orthorhombic HfVCo [No. 63]
functional: DFT-r2SCAN
formation energy: -0.23 eV per atom

Ar2BiMoF6 [Fm-3m]
functional: r2SCAN+U
formation energy: -2.10 eV per atom